FeSi-type ruthenium monosilicide (#198), (001)-oriented surface, film thickness 9.4 Å | SevenNet-l3i5 (machine-learned potential) | γ_surf 1.81 J m⁻²
HfSiC₂ (#160), (11-20)-oriented surface, film thickness 5.0 Å | PBEsol (remark: doubtful: it includes the strain energy of another functional's geometry) | γ_surf 1.98 J m⁻²
VTiSi₄ (#13), (001)-oriented surface, film thickness 8.7 Å | PBE (remark: doubtful: it includes the strain energy of another functional's geometry) | γ_surf 1.95 J m⁻²
ThB12 (Fm-3m), (001) surface, 7.6 Å film | r²SCAN+SOC | γ_surf 3.66 J m⁻²
η-Sn₄Au (#68), (001)-oriented surface, film thickness 9.8 Å | optB88-vdW | γ_surf 0.48 J m⁻²
CrTiC₂ (#166), (11-20)-oriented surface, film thickness 5.9 Å | LDA (remark: doubtful: it includes the strain energy of another functional's geometry) | γ_surf 3.42 J m⁻²
FeB-type YNi (Pnma), (001) surface, 10.8 Å film | PBE (remark: doubtful: it includes the strain energy of another functional's geometry) | γ_surf 1.28 J m⁻²
AgAl₃ (#221), (111)-oriented surface, film thickness 7.0 Å | PBE+D3 (remark: doubtful: it includes the strain energy of another functional's geometry) | γ_surf 0.91 J m⁻²